| crystal | space group | system | functional | remark | result | expt. |
|---|---|---|---|---|---|---|
| C6H3Cl3 | C2/c | P = 4 GPa | r2SCAN+D3(BJ) | - | hole mass (harmonic mean over directions) 1.372 m_e | - |
| SnSi2O6 | C222 | +1.2% isotropic strain within the (001) plane | DFT (PBEsol) | doubtful | hole mass (harmonic mean over directions) 2.021 m_e | - |
| TiSnSe4O12 | P-1 | - | DFT (r2SCAN) | doubtful | hole mass (harmonic mean over directions) 2.427 m_e | - |
| ordered Mg0.25Zn0.75Se0.25Te0.75 | R3m | - | DFT (PBEsol) | - | hole mass (harmonic mean over directions) 0.230 m_e; shear modulus (Hill average) 21.00 GPa; Young's modulus (Hill average) 55.21 GPa; elastic constant C11 85.28 GPa; elastic constant C12 36.03 GPa | - |
| NaSrSbCl6 | P312 | fixed NaCaSbCl6 cell | DFT-LDA | - | hole mass (harmonic mean over directions) 1.168 m_e | - |
| LaTlS2 | R-3m | - | DFT (r2SCAN) | - | hole mass (harmonic mean over directions) 0.435 m_e | - |
| Cs2KHSe2O8 | C2/m | - | DFT (r2SCAN) | doubtful | hole mass (harmonic mean over directions) 5.525 m_e | - |
| C4H8N10S8 | P-1 | - | vdW-DF3-opt2 | doubtful | hole mass (harmonic mean over directions) 2.530 m_e | - |
| YSc2Ga2N5 | R3m | fixed YSc2In2N5 cell | DFT (PBEsol) | - | hole mass (harmonic mean over directions) 0.599 m_e | - |
| Hg3Bi2S2Cl8 | C2/m | +1.6% isotropic strain within the (100) plane | r2SCAN+D3(BJ) | doubtful | hole mass (harmonic mean over directions) 1.516 m_e | - |
| InGaAl3Sb5 | Cm | +1.6% biaxial strain in the (001) plane | DFT (r2SCAN) | - | hole mass (harmonic mean over directions) 0.144 m_e; energy relative to the unstrained cell 4.154 meV/atom; mean in-plane stress, positive in tension 1.351 GPa | - |
| C3H3BrN2S3 | P2_1/m | -1.5% isotropic strain within the (001) plane | rVV10 | - | hole mass (harmonic mean over directions) 2.369 m_e; energy relative to the unstrained cell 0.792 meV/atom; mean in-plane stress, positive in tension -0.554 GPa | - |
| RhBO3 | R-3c | - | TM | - | hole mass (harmonic mean over directions) 1.990 m_e | - |
| AuNCO | Pm | - | r2SCAN+rVV10 | doubtful | hole mass (harmonic mean over directions) 2.312 m_e | - |
| Li4HF3 | Pm-3m | - | hybrid DFT (HSE06) | doubtful: the differences between the cells may be largely numerical noise or rounding | hole mass (harmonic mean over directions) 2.102 m_e | - |
| KCdCO3F | P-6m2 | P = 6 GPa | GLLB-SC | doubtful | hole mass (harmonic mean over directions) 1.986 m_e | - |
| CsNaTlBi | R3m | - | DFT (r2SCAN) | - | hole mass (harmonic mean over directions) 0.396 m_e | - |
| WSSe | P3m1 | - | rev-vdW-DF2 | - | hole mass (harmonic mean over directions) 0.920 m_e | - |
| YbAsO4 | I4_1/amd | +3% [001] uniaxial strain | DFT (PBEsol) | doubtful | hole mass (harmonic mean over directions) 2.527 m_e | - |
| ordered Sn0.2Ge0.8S0.6Te0.4 | R3m | +2.4% isotropic strain within the (0001) plane | TPSS | doubtful | hole mass (harmonic mean over directions) 0.392 m_e | - |
| ScGe2SbTe5 | P3m1 | - | rev-vdW-DF2 | - | hole mass (harmonic mean over directions) 0.121 m_e | - |
| ZnTe | F-43m | strained +2.25% in shear between [110] and [001] | SG4 | - | hole mass (harmonic mean over directions) 0.199 m_e; energy relative to the unstrained cell 1.353 meV/atom; shear stress 0.702 GPa | unstrained ZnTe (zincblende, F-43m): hole mass = 0.65 m_e |
| Al2SeSCl2 | Pm | +2.4% uniaxial strain along [010], other dimensions held | TASK | - | hole mass (harmonic mean over directions) 2.178 m_e; median energy of the optical transitions 9.647 eV | - |
| SrNa2SiTe4 | I222 | - | DFT (r2SCAN) | - | hole mass (harmonic mean over directions) 0.724 m_e | - |
| Ga2Al3BAs6 | Cm | ε_biax = +2.4% in the (010) plane, all other strains zero | EV93 | - | hole mass (harmonic mean over directions) 0.186 m_e | - |
| ordered Cd0.2Zn0.8Se0.2Te0.8 | Cm | - | DFT (r2SCAN) | - | hole mass (harmonic mean over directions) 0.306 m_e | - |
| Be2CuScTe4 | Aem2 | - | DFT (PBEsol) | doubtful | hole mass (harmonic mean over directions) 0.891 m_e | - |
| La2TiGeO7 | Cmc2_1 | strained +1.5% in shear between [001] and [100] | DFT (r2SCAN) | doubtful | hole mass (harmonic mean over directions) 4.528 m_e | - |
| C10H6Cl2N2S2 | P-1 | P = 2 GPa | optB88-vdW | - | hole mass (harmonic mean over directions) 4.925 m_e | - |
| CaY2ZrO6 | R3 | +2.25% shear strain between [0001] and [11-20] | DFT (r2SCAN) | doubtful | hole mass (harmonic mean over directions) 2.852 m_e | - |
| Ta2SnO6 | C2/m | - | DFT (PBEsol) | - | hole mass (harmonic mean over directions) 1.698 m_e | - |
| OsIn3 | P4_2/mnm | - | BEEF-vdW | - | hole mass (harmonic mean over directions) 0.353 m_e; shear modulus (Hill average) 51.02 GPa; Young's modulus (Hill average) 127.9 GPa; elastic constant C11 152.1 GPa; elastic constant C12 58.38 GPa | - |